{"formula": "BiSbSe2Te", "case": "freestanding sheet, +0.75% biaxial strain in its plane", "xc": "LDA", "remark": "without LO-TO splitting", "highest optical phonon frequency at Γ [1/cm]": 188}